[vdW-DF-cx] TiMoP [Pmmn]: DOS within ~0.2 eV of EF = 0.653 states/eV per atom
[DFT (r2SCAN)] AgInTe2 [R-3m], on the lattice of AgBiTe2 (remark: doubtful): DOS within ~0.2 eV of EF = 0.496 states/eV per atom
[TPSS] TiZn3 [P63/mmc]: DOS within ~0.2 eV of EF = 0.477 states/eV per atom
[DFT-PBEsol] AgZn2Ga [R3m]: DOS within ~0.2 eV of EF = 0.275 states/eV per atom, average Fermi velocity = 9.985 10⁵ m/s
[HSE12] BaPt2Al2 [I4/mmm]: DOS within ~0.2 eV of EF = 0.356 states/eV per atom
[r²SCAN+D3(BJ)] InAs [P4/nmm] (remark: doubtful): DOS within ~0.2 eV of EF = 0.253 states/eV per atom, average Fermi velocity = 3.947 10⁵ m/s
[DFT (r2SCAN)] AgTi5 [P-6m2]: DOS within ~0.2 eV of EF = 0.991 states/eV per atom, Drude plasma energy ħω_p averaged over directions = 2.760 eV, Drude ħω_p (ab-plane component) = 3.244 eV, bare c-axis plasma frequency ωp,c = 1.347 eV, direction-averaged ρλ = 15.92 10⁻¹⁶ Ω m², basal-plane ρλ = 11.70 10⁻¹⁶ Ω m²
[DFT (r2SCAN)] Nb2SnS3Se3 [P3m1]: DOS within ~0.2 eV of EF = 0.475 states/eV per atom
[DFT-PBEsol] YZrPb [P4/nmm]: DOS within ~0.2 eV of EF = 0.847 states/eV per atom, Hill shear modulus = 33.11 GPa, E_Hill = 86.79 GPa, elastic stiffness constant C11 = 103.1 GPa, elastic stiffness constant C12 = 75.29 GPa, elastic stiffness constant C13 = 44.47 GPa
[HSEsol+SOC] NbTa3 [P42/mmc], on the lattice of NbW3: DOS within ~0.2 eV of EF = 0.686 states/eV per atom
[DFT (r2SCAN)] LaTiPd2Zn [I-4m2]: DOS within ~0.2 eV of EF = 1.134 states/eV per atom
[hybrid DFT (HSE06)] Nb3Mo4Cu [I4/mmm]: DOS within ~0.2 eV of EF = 0.735 states/eV per atom, Hill shear modulus = 50.43 GPa, E_Hill = 140.6 GPa, elastic stiffness constant C11 = 298.2 GPa, elastic stiffness constant C12 = 194.9 GPa, elastic stiffness constant C13 = 171.1 GPa
[DFT-PBEsol] CoPb2 [I4/mcm], on the lattice of CoSn2: DOS within ~0.2 eV of EF = 0.572 states/eV per atom
[r²SCAN+SOC] In5N4P [R3m]: DOS within ~0.2 eV of EF = 0.064 states/eV per atom
[hybrid DFT (HSE06)] Ca2CuSi [Amm2]: DOS within ~0.2 eV of EF = 0.408 states/eV per atom, average Fermi velocity = 4.882 10⁵ m/s
[v2-sregTM] NbCo3Al2 [P4/mmm]: DOS within ~0.2 eV of EF = 0.489 states/eV per atom